Computed values

pristine W(110), reaction Hf(NMe2)4 → Hf(NMe2)3* + NMe2* (Hf(NMe2)4 = tetrakis(dimethylamido)hafnium) at a full inhibitor layer of ethanol (bound by EtOH → C2H5O* + ½ H2; 6.7 per nm²), less one molecule per cell,, 1.48 nm² cell | rev-vdW-DF2//r2SCAN+rVV10 (remark: not checked against measurements; from a constrained structure, not a true saddle; its electronic state is in doubt; the reference layer relaxed to a lower form) | activation barrier from the adsorbed state: 3.09 eV
β-Si3N4(0001) (NH2: 6.0 nm⁻², NH: 6.0 nm⁻²), band of the C-C stretch of CH bonded to two C and Hf (the higher in wavenumber of 2 such; 2 modes per cell) at the reacting site after the step N-H* + HfCp(NMe2)3 → N-Hf(C5H5)(NMe2)2* + HNMe2, 1.5 nm² cell | rev-vdW-DF2 (remark: such values missed their lab check in r2SCAN+rVV10; the product may have lower forms) | intensity-weighted harmonic frequency ΣI_iω_i/ΣI_i: 1362 cm⁻¹
α-cristobalite SiO2(101) surface with 4.9 single silanols/nm², etch step (*O)2SiF2 + NH3(g) → (*O)SiF2(NH2) + *OH (NH3 breaking the Si-O back bond; once the site has reacted with 1 HF), 1.63 nm² cell | HSE06-D3(BJ)//r2SCAN+rVV10 | theoretical thin-slab bandgap (before the etch step, surface states included): 7.72 eV | vacuum-referenced highest occupied eigenvalue of the slab prior to the step: -9.16 eV | slab conduction band minimum (CBM) including surface states, relative to vacuum, before reaction: -1.44 eV | theoretical gap between the highest occupied and lowest unoccupied levels of the thin slab at the TS, including surface states: 7.67 eV | theoretical thin-slab energy gap with the products still on the surface, taking surface states into account: 7.12 eV
gas-phase reaction SiMe3(CH2tBu) → SiMe3 + CH2tBu | a collision-limit estimate on CCSD(T)//PBE0-D3(BJ) (remark: not checked against measurements) | common logarithm of an upper bound on the high-pressure-limit rate constant in s⁻¹ at 200 °C: -20.2 | common logarithm of an upper bound on the high-pressure-limit rate constant in s⁻¹ at 300 °C: -13.1 | common logarithm of an upper bound on the high-pressure-limit rate constant in s⁻¹ at 400 °C: -8.2
the gas-phase ion-pair formation e⁻ + AlCl3(NCMe) → AlCl3⁻ + MeCN⁺ + e⁻, NCMe: acetonitrile | CCSD(T)//ωB97X-D3(BJ) (remark: not checked against measurements) | 0 K thermochemical threshold energy: 12.04 eV
regular gallium-oxygen bond near the interface of amorphous HfO2 on amorphous InGaZnO4, 1.4 Å into the amorphous InGaZnO4 from interface 2, total charge 0, reaction: among the atoms of Ga-O + H2, a step that breaks Ga-O and H-H and forms Ga-O, In-H, Zn-O and O-H | HSE06 hybrid DFT (remark: one path at one site in one model; not checked against measurements) | relative energy of the initial state (zero: separated neutral site and H2 gas molecule): 1.50 eV | ΔE_FS vs. neutral site + H2(g): 1.31 eV
dissociation of cyclo[C(CH3)(SiH)CHCHCHCH]* into cyclo[C(CH3)(Si)CHCHCHCH]* and H* on the Si-terminated PtSi(011) surface (axes b < a < c) | rev-vdW-DF2 | breaking Si-H bond distance at the TS: 1.81 Å | imaginary frequency of the transition state (magnitude, rigid slab): 661 cm⁻¹ | net Bader charge on the adsorbate in the activated complex: -0.77 e | E_ZPE(TS) − E_ZPE(IS): -0.10 eV
carbon (C) (P63/mmc), graphitic structure, in tension along [2-1-10], other stresses relaxed | optB88-vdW (remark: not checked against measurements) | engineering strain corresponding to the ideal tensile strength: 27.5 %
a shorted capacitor of tetragonal (P4mm) PbZr0.5Ti0.5O3 (001) between Cu(001) electrodes, 17 cation planes thick, ending in PbO, ordered alloy, fcc Cu strained to fit the film, single domain | PBEsol on r2SCAN+rVV10 geometries (remark: not checked against measurements; an interface reacted) | electric field across the film thickness (negative when opposing the polarisation): -0.4 MV/cm
tetragonal (P42/nmc) HfO2 doped with 12.5 at.% Ti (cation basis), clamped to the polar phase's (001) plane at 0% biaxial strain, in its own lowest orientation, one quasi-random Hf28Ti4O64 cell | DFT (PBEsol) (remark: not checked against measurements; the tetragonal cell is distorted, and is tetragonal only on average) | mean optical dielectric constant: 5.32
a parallel bilayer of H-MoTe2 with its upper layer shifted 1/6 of the cell's long diagonal from AbA AbA stacking, at -1% biaxial strain, sites lettered from the bottom, anions in capitals, AbA BcB is at 1/3 | r2SCAN+rVV10 (remark: not checked against measurements) | energy difference ΔE with respect to the AbA BcB stacking order: 50.20 meV per unit cell | vertical distance between the nearest atomic planes of adjacent layers: 3.991 Å | potential step ΔV (upper minus lower vacuum): -7.6 mV
AbA/CaC/BcB/CbC-stacked 4-layer MoSe2, sites lettered from the bottom, anions in capitals | DFT-LDA (remark: not checked against measurements) | ΔV (electrostatic potential averaged over atomic sites, layer 2 − layer 1, counted from the bottom): 81.1 mV | ΔV (electrostatic potential averaged over atomic sites, layer 3 − layer 2, counted from the bottom): 66.7 mV | ΔV (electrostatic potential averaged over atomic sites, layer 4 − layer 3, counted from the bottom): -12.7 mV
isolated system of one neutral nitrogen atom and one neutral manganese atom, lowest electronic state found, positive if the Mn end is positive | scalar-relativistic r2SCAN | electric dipole moment μ(r = 0.4 Å): -2.50 D | electric dipole moment μ(r = 0.45 Å): -3.06 D | electric dipole moment μ(r = 0.5 Å): -1.60 D | electric dipole moment μ(r = 0.6 Å): -3.18 D | electric dipole moment μ(r = 0.7 Å): -3.04 D | electric dipole moment μ(r = 0.8 Å): -2.83 D
isolated system of one neutral chlorine atom and one neutral vanadium atom, lowest electronic state found, head-on collision, by centre-of-mass energy | scalar-relativistic LDA (remark: not checked against measurements) | turning-point distance for a collision energy of 1000 eV: 0.467 Å | turning-point distance for a collision energy of 3000 eV: 0.3074 Å
solution-phase Si-Si bond oxidation of SiH(SiH3)(OH)-SiH3 (Si cluster model, oxidizer: H2O2, solvent: water), 3 further explicit waters, etchant at 1 mol/L, an alternative to the lowest path found, multistep oxidation | DLPNO-CCSD(T)/CBS//B3LYP-D4 plus ωB97M-V/SMD solvation (remark: this method missed its lab check) | activation free energy at 25 °C (largest rise from the reactants or any earlier minimum): 111.4 kJ/mol
amorphous In-Ga oxide (In:Ga = 1:2), Ga atom (bonded to 5 O; 3.69 Å from the defect) at an O vacancy holding one H (charge +1; as H on metal; the missing O was bonded to 1 In and 2 Ga; nearest metals Ga at 1.9 Å, Ga at 2.0 Å, In at 2.3 Å, In at 3.3 Å and Ga at 3.5 Å) | r2SCAN meta-GGA (remark: such values missed their lab check; a learned potential made the glass) | ⁷¹Ga quadrupolar coupling constant C_Q: 21.1 MHz | EFG asymmetry parameter η: 0.44
thermal-mode ALD Mo on Mo(110) (precursor: MoCl4, co-reactant: HCHO), doses: 10 Pa for 2 s then 100 Pa for 10 s, with 5 s purges | a mean-field microkinetic model on RPBE//rev-vdW-DF2 (worse than guessing on published processes) (remark: this model missed its lab check; saturation is unsure, as dense layers rebuild the surface; no growth of Mo; that may be false, as this functional puts deposition too far uphill) | net Mo deposition per ALD cycle at 100 °C: 0.00 atoms/nm²
amorphous oxide with a metal composition of In:Ga:Zn = 4:2:3, Ga atom (bonded to 4 O at 1.81 to 1.86 Å), defect-free, quenched sample 2 | r2SCAN meta-GGA (remark: such values missed their lab check; a learned potential made the glass) | ⁷¹Ga quadrupolar coupling constant C_Q: -14.1 MHz | EFG asymmetry parameter η: 0.76
cobalt aluminide (CoAl) (Pm-3m), free-standing (111) nanofilm (thickness 0.41 nm), 5 atomic layers, both faces Al-terminated | r2SCAN on rescaled PBEsol geometries | electronic density of states at the Fermi energy, N(E_F): 1.67 states/(eV atom)
amorphous HfO2 between (001)-oriented TiN electrodes, interface 1 | HSE06 hybrid DFT (remark: one small model of the interface; this method failed its lab check) | n-type Schottky barrier height (metal Fermi level to oxide CBM): 1.32 eV
decomposition of surface-bound W(CO)6 to surface-bound W(CO)5 and CO on silicon-terminated tetragonal WSi2(112) | rev-vdW-DF2 (remark: the barrier may be far too high, as the path may not begin at the reactant's lowest pose) | breaking W-C bond distance at the TS: 2.74 Å | imaginary frequency of the transition state (magnitude, rigid slab): 7 cm⁻¹ | net Bader charge on the adsorbate in the activated complex: -1.85 e | E_ZPE(TS) − E_ZPE(IS): -0.01 eV
the gas-phase dissociative ionization e⁻ + AgCl(PMe3) → AgCl + PMe3⁺ + 2 e⁻ | PBE0-D3(BJ)//ωB97X-D3(BJ) (remark: not checked against measurements) | 0 K thermochemical threshold energy: 9.51 eV
O2_i molecule in a-In-Ga-Zn-O at an In:Ga:Zn atomic ratio of 3:1:2, charge -1, as a superoxide ion, with O bonded to Zn at 2.12 Å, In at 2.21 Å, and O bonded to In at 2.26 Å, In at 2.45 Å | r2SCAN meta-GGA (remark: a learned potential made the glass) | bond length d(O-O): 1.322 Å | harmonic frequency of the defect's highest localized mode with the host clamped: 1158 cm⁻¹ | Bader charge averaged over those O atoms: -0.42 e
non-crystalline SnO2, reaction Sn-O + HF → Sn-F + H-O of one molecule with one Sn-O bond, lowest found in a search over such bonds | PBE0-D3(BJ) on r2SCAN+rVV10 geometries (remark: the same calculation in r2SCAN+rVV10 missed its lab check on reaction energies; a learned potential made the glass; the search is unsure in glasses with a metal; the attacked bond doesn't fully break) | reaction energy relative to the gas-phase molecule and the pristine glass (negative = exothermic): -1.78 eV